Simulation summary

V4GaSnC2 (space group P-6m2, no. 187) by r2SCAN → field gradient Vzz (C) 0.12 ×10²¹ V/m², field gradient's asymmetry (C) 0.06
Zr3Fe (space group Pnma, no. 62) by r2SCAN → field gradient Vzz (Fe) 6.31 ×10²¹ V/m², field gradient's asymmetry (Fe) 0.40
NiPu2O8 (space group C2/m) by r²SCAN+U → field gradient Vzz (Ni) -4.29 ×10²¹ V/m², field gradient's asymmetry (Ni) 0.10, quadrupole coupling size (Ni) 16.8 MHz, highest NQR line (Ni) 8.41 MHz
La2AgS4 (space group P21/c, no. 14) by r2SCAN → field gradient Vzz (Ag) 15.3 ×10²¹ V/m², field gradient's asymmetry (Ag) 0.24
RbPaOS2 (space group P21/m, no. 11) by r²SCAN+rVV10 → field gradient Vzz (O) -2.26 ×10²¹ V/m², field gradient's asymmetry (O) 0.11, quadrupole coupling size (O) 1.40 MHz, highest NQR line (O) 0.419 MHz
α-PbO2-type MnF2 by r²SCAN+U → field gradient Vzz (Mn) -1.31 ×10²¹ V/m², field gradient's asymmetry (Mn) 0.06, quadrupole coupling size (Mn) 10.4 MHz, highest NQR line (Mn) 3.13 MHz, field gradient Vzz (F) -5.44 ×10²¹ V/m², field gradient's asymmetry (F) 0.54
Sb3TeSe6 (space group P21/m, no. 11) by r²SCAN+rVV10 → field gradient Vzz (Te) -53.8 ×10²¹ V/m², field gradient's asymmetry (Te) 0.05
NiIr2 (space group Immm, no. 71) by r2SCAN → field gradient Vzz (Ni) -2.75 ×10²¹ V/m², field gradient's asymmetry (Ni) 0.56, quadrupole coupling size (Ni) 10.8 MHz, highest NQR line (Ni) 5.65 MHz
Sc5AgGa2 (space group I4/mcm) by r2SCAN → field gradient Vzz (Ag) -3.53 ×10²¹ V/m², field gradient's asymmetry (Ag) 0.00, field gradient Vzz (Ga) 3.93 ×10²¹ V/m², field gradient's asymmetry (Ga) 0.80, quadrupole coupling size (Ga) 16.3 MHz, highest NQR line (Ga) 8.95 MHz
Sc3Cu4Si2 (space group P-62m, no. 189) by r2SCAN → field gradient Vzz (Sc) -1.75 ×10²¹ V/m², field gradient's asymmetry (Sc) 0.44, quadrupole coupling size (Sc) 9.31 MHz, highest NQR line (Sc) 1.95 MHz, field gradient Vzz (Si) -2.89 ×10²¹ V/m², field gradient's asymmetry (Si) 0.00
Ba3CaGa3 (space group P63/mmc, no. 194) by r2SCAN → field gradient Vzz (Ca) 0.82 ×10²¹ V/m², field gradient's asymmetry (Ca) 0.00, quadrupole coupling size (Ca) 0.809 MHz, highest NQR line (Ca) 0.173 MHz
FrRb2As (space group Cmcm) by r²SCAN+rVV10 → field gradient Vzz (As) -6.62 ×10²¹ V/m², field gradient's asymmetry (As) 0.94, quadrupole coupling size (As) 49.8 MHz, highest NQR line (As) 28.3 MHz
CsHgBr2F (space group P21/m, no. 11) by r²SCAN+rVV10 → field gradient Vzz (Cs) 6.58 ×10²¹ V/m², field gradient's asymmetry (Cs) 0.65, quadrupole coupling size (Cs) 0.546 MHz, highest NQR line (Cs) 0.112 MHz, field gradient Vzz (F) 12.0 ×10²¹ V/m², field gradient's asymmetry (F) 0.11
KGeBrF2 (space group P21/m, no. 11) by r²SCAN+rVV10 → field gradient Vzz (F) 10.5 ×10²¹ V/m², field gradient's asymmetry (F) 0.02
BaLaIn2Sn2 (space group P-3m1, no. 164) by r2SCAN → field gradient Vzz (Ba) 4.09 ×10²¹ V/m², field gradient's asymmetry (Ba) 0.00, quadrupole coupling size (Ba) 23.3 MHz, highest NQR line (Ba) 11.7 MHz, field gradient Vzz (La) 4.12 ×10²¹ V/m², field gradient's asymmetry (La) 0.00
CaLaGaGe (space group Amm2) by r2SCAN → field gradient Vzz (Ge) -6.69 ×10²¹ V/m², field gradient's asymmetry (Ge) 0.05, quadrupole coupling size (Ge) 31.7 MHz, highest NQR line (Ge) 5.29 MHz
Nb8Pd (space group I4/mmm, no. 139) by r2SCAN → field gradient Vzz (Pd) 8.40 ×10²¹ V/m², field gradient's asymmetry (Pd) 0.00, quadrupole coupling size (Pd) 134 MHz, highest NQR line (Pd) 40.2 MHz
Bi2RhS4Cl (space group C2/m, no. 12) by r²SCAN+rVV10 → field gradient Vzz (Bi) -38.7 ×10²¹ V/m², field gradient's asymmetry (Bi) 0.97, quadrupole coupling size (Bi) 395 MHz, highest NQR line (Bi) 60.5 MHz, field gradient Vzz (Rh) -5.24 ×10²¹ V/m², field gradient's asymmetry (Rh) 0.23
Rb(HF)(H2PO4) (space group Pna21) by r2SCAN → field gradient Vzz (F) 15.8 ×10²¹ V/m², field gradient's asymmetry (F) 0.04
Cs3MgSn2Cl9 (space group P-3m1, no. 164) by r²SCAN+rVV10 → field gradient Vzz (Mg) -0.012 ×10²¹ V/m², field gradient's asymmetry (Mg) 0.00, quadrupole coupling size (Mg) 0.058 MHz, highest NQR line (Mg) 0.017 MHz, field gradient Vzz (Sn) -0.41 ×10²¹ V/m², field gradient's asymmetry (Sn) 0.00
TmCd2SbO6 (space group R3, no. 146) by r2SCAN → field gradient Vzz (Sb) 0.23 ×10²¹ V/m², field gradient's asymmetry (Sb) 0.00, quadrupole coupling size (Sb) 2.96 MHz, highest NQR line (Sb) 0.889 MHz
Ba2AgO2Br (space group R-3m, no. 166) by r²SCAN+rVV10 → field gradient Vzz (Ag) -24.6 ×10²¹ V/m², field gradient's asymmetry (Ag) 0.00, field gradient Vzz (Ba) 15.4 ×10²¹ V/m², field gradient's asymmetry (Ba) 0.00, quadrupole coupling size (Ba) 87.6 MHz, highest NQR line (Ba) 43.8 MHz
Li3TbSc2Se6 (space group C2/m, no. 12) by r2SCAN → field gradient Vzz (Sc) -0.191 ×10²¹ V/m², field gradient's asymmetry (Sc) 0.43, quadrupole coupling size (Sc) 1.02 MHz, highest NQR line (Sc) 0.214 MHz
NbVMnNi9 (space group R3m, no. 160) by r2SCAN → field gradient Vzz (Nb) -3.10 ×10²¹ V/m², field gradient's asymmetry (Nb) 0.00, quadrupole coupling size (Nb) 24.0 MHz, highest NQR line (Nb) 3.99 MHz, field gradient Vzz (V) -1.83 ×10²¹ V/m², field gradient's asymmetry (V) 0.00